compound, space group, system, method, remark, result, measured
LaAgZn2, Fm-3m, -, r²SCAN, -, 589 nm reflectivity 62.34 %; refractive index at a wavelength of 589 nm 2.542; optical constant k at λ = 589 nm 3.802; refractive index at a wavelength of 193 nm 1.325; optical constant k at λ = 193 nm 2.289, -
rambergite (manganese monosulfide), -, up-up-down-down antiferromagnetic order, rev-vdW-DF2, -, max. atomic spin moment m_s 4.213 μ_B; energy difference ΔE with respect to the FM-initialised solution -120.2 meV per Mn atom, "MnS (wurtzite, P63mc): ordered moment 5 μB (for Mn)"
C20H14F4O4, P-1, -, DD-r2SCANH, -, theoretical lowest direct band-gap energy E_dir 5.044 eV, -
Sc3ZrPt2, P4/mmm, -, MACE-MPA-0 (machine-learned potential), -, lowest zone-center optical phonon frequency (negative if imaginary) 67.31 cm-1, -
HfNbSe4, P-3m1, -, r2SCAN+rVV10, -, elastic stiffness c33 42.72 GPa; elastic stiffness c44 14.02 GPa; ν (Hill average) 0.213, -
Ba2HfZrF12, C222, -, HSE06, -, a-axis lattice constant 7.628 Å; b 11.37 Å; c-axis length 5.537 Å; volumetric mass density 5.343 g/cm³; mean NN distance 2.145 Å, -
ordered Mg0.125Zn0.875S, I-42m, -, PET-OMat-S+D3(BJ) (machine-learned potential), without LO-TO splitting, highest Γ-point phonon frequency 392 cm-1, -
Zn2AlNS2, Cmc2_1, -, PBEsol, -, average volume per atom 16.0 Å3/atom, -
NaCuZrSe3, Cmcm, -, SevenNet-0 (machine-learned potential), -, B_0 33 GPa, -
Al6NPAs4, Pm, -, PBEsol, -, average volume per atom 19.9 Å3/atom, -
Cu2Ge2PBi3, C2, -, PBEsol, -, average volume per atom 25.6 Å3/atom, -
LuVPO, Pmma, -, WC, -, max. atomic spin moment m_s 2.263 μ_B, -
Ag3BiSe4, I-42m, -, r²SCAN, -, average volume per atom 28.3 Å3/atom, -
Ge4TeF6, R3, -, HSE06, -, theoretical lowest direct band-gap energy E_dir 1.994 eV, -
Sr2IrPtSi2, P-4m2, "+3.6% shear, axes [100] and [001]", mBEEF, -, electronic density of states near the Fermi level (within about 0.2 eV) 0.275 states/eV per atom; ΔE vs. the undeformed cell 1.798 meV per atom; shear stress τ 0.645 GPa, -
Ru2Ga2Ge, P-3m1, on the lattice of Co2Ga2Ge, LDA, -, electronic density of states near the Fermi level (within about 0.2 eV) 0.416 states/eV per atom, -
PtTaF6, C2/m, -, rev-vdW-DF2, -, average volume per atom 15.2 Å3/atom, -
dicobalt phosphide, Fm-3m, -, HSE06, -, B_0 258 GPa, -
C10H8N2S2, P2_1/c, -, rVV10, -, directional harmonic mean hole mass ⟨1/m_h*⟩⁻¹ 1.239 m_e, -
TaRu3, I4/mmm, -, r²SCAN, -, average volume per atom 14.6 Å3/atom, -
Ga3B3As4Sb2, P3m1, -, PBEsol+D3(BJ), doubtful: it includes the strain energy of another functional's geometry, E_form 0.11 eV atom⁻¹, -
TiMo2Si3C6, P3m1, -, PBEsol, -, average volume per atom 11.4 Å3/atom, -
Cs2HI, P4/mbm, +1% biaxial strain in the (001) plane, r²SCAN, doubtful, directional harmonic mean hole mass ⟨1/m_h*⟩⁻¹ 3.305 m_e, -
MnNi6Cd, P-6m2, -, r²SCAN, -, electronic density of states near the Fermi level (within about 0.2 eV) 0.670 states/eV per atom; spin polarisation near the Fermi level -52.04 %; max. atomic spin moment m_s 3.765 μ_B, -
Ba5SnS6, C2/m, "+3% biaxial strain in the (100) plane, other dimensions held", HSE06, -, mean NN distance 3.166 Å; minimum first-shell distance around Ba 3.196 Å; longest center-to-vertex distance in the Ba coordination polyhedron 3.329 Å, -
Nb2Co2Al, Immm, -, r²SCAN, -, volumetric mass density 7.709 g/cm³; mean NN distance 2.410 Å; a-axis lattice constant 3.906 Å; b 4.990 Å; c-axis length 7.308 Å; average distance from the Nb site to its 11 nearest neighbors 2.781 Å, -
BaAuP, I-4m2, -, HSE06, -, electronic density of states near the Fermi level (within about 0.2 eV) 0.084 states/eV per atom; modulus of rigidity (Hill average) 30.70 GPa; Young's modulus (Voigt–Reuss–Hill average) 78.87 GPa; elastic stiffness c11 102.8 GPa; elastic stiffness c12 41.00 GPa; elastic stiffness c13 33.32 GPa, -
Nb2CSb MAX phase, P6_3/mmc, -, PET-OMat-S (machine-learned potential), -, B_0 169 GPa, -
YFeC2, Amm2, -, HSE06, doubtful, E_form -0.20 eV atom⁻¹, -
Sc3Pd2Al3Ga, P-6, -, TM, -, electronic density of states near the Fermi level (within about 0.2 eV) 0.569 states/eV per atom, -
CrNiCo4Al2, R-3m, -, AM05, doubtful: it includes the strain energy of another functional's geometry, E_form -0.22 eV atom⁻¹, -
gadolinium(III) oxide, P6_3/mmc, -, LC-ωPBE, -, theoretical electronic band gap 9.40 eV, Gd2O3 (Ia-3): band gap 5.2 eV